Simulation summary

the aqueous cleavage of the Ta-O bond of TaO(OH)2-OTaO(OH)2 (a cluster model of Ta2O5) by HO2⁻ (keeping its O-O bond), 3 further explicit waters, etchant at 1 mol/L, a path on which the metal first binds the new group by PBE0-D3(BJ)/SMD//B3LYP-D4 (remark: this method missed its lab check; includes the metal's uptake of water; the metal may hold too few waters; forms with a further bridge, which can be much lower, were left out) => free energy of the pre-reaction complex with respect to the isolated reactants at 25 °C -76.6 kJ/mol, free energy of intermediate 1 (bond not yet cleaved, new ligand other than water bound to the metal) at 25 °C with respect to the separated reactants -90.7 kJ/mol, G(INT2) − G(separated reactants) at 25 °C (bond intact, new non-aqua ligand on the metal) -82.8 kJ/mol, TS3 free energy relative to infinitely separated reactants (Ta–O bond-forming step with 2 H transfers, T = 25 °C) -88.0 kJ/mol, IM3 free energy (ΔG) measured from the separate reactants at 25 °C with a new group other than water attached to the metal before bond cleavage -120.4 kJ/mol, Gibbs free energy change from the separated reactants to the product complex at 25 °C -67.5 kJ/mol